Calculated properties

Formula	Space group	Theory	Remark	E_mix (ref. Cu2CdGeSeTe3 and Cu2CdGeSTe3, both Cm) [meV/atom]
Cu4Cd2Ge2SeSTe6	#8	LDA	doubtful: it includes the strain energy of another functional's geometry	0.190